{"compound": "Ba₄I₂PtSe", "space_group": "P2/m", "method": "MACE-MPA-0 (machine-learned potential)", "bulk modulus K [GPa]": 19}
{"compound": "copper aluminum telluride", "space_group": "Ama2", "method": "r²SCAN", "formation energy [eV/atom]": -0.4}